According to DFT-r2SCAN, Gd on Al's site in rhombohedral LaAlO3 in R-3c has a r_min(Gd–O), charge state q = +1 of 2.12 Å, a displacement of Gd from the lattice site in charge state +1 of 0.06 Å, a r_min(Gd–O), charge state q = 0 of 2.13 Å and a displacement of Gd from the lattice site in charge state 0 of 0.00 Å.